{"formula": "monoclinic Ca₅CdO₆", "sg": "Cm, #8", "xc": "PBE0+D4", "theoretical direct gap E_g,dir [eV]": 4.658}